DFT results

Compound, Space group, System, Method, Remark, Highest optical phonon frequency at Γ [cm-1]
ordered CaCu2Te1.5Se0.5, No. 8, at 3 GPa, DFT-HSE06, without LO-TO splitting, 220